We ran MACE-MPA-0 (machine-learned potential) on ordered Ta0.5Nb0.5As0.5P0.5 in Pmm2 (+1.5% biaxial strain parallel to (001), zero out-of-plane strain) and found that its energy relative to the unstrained cell is 10.96 meV/atom and its mean in-plane stress, positive in tension is 6.716 GPa.
We ran rigid-ion Morse (force field) on the barium strontium titanium oxide BaSr2Ti3O9 in P-3m1 (+1.5% equibiaxial strain in (0001)) and found that its energy relative to the unstrained cell is 6.303 meV/atom and its mean in-plane stress, positive in tension is 5.317 GPa.
We ran DFT (PBEsol) on Ga7N2P5 in R3m (+1% equibiaxial strain in (0001)) and found that its energy relative to the unstrained cell is 2.160 meV/atom and its mean in-plane stress, positive in tension is 1.990 GPa.
When Zn4InScO7 in P63/mmc (+1% biaxial strain in the (0001) plane) is calculated with DFT (PBE), the energy relative to the unstrained cell is 1.967 meV/atom and the mean in-plane stress, positive in tension is 2.626 GPa.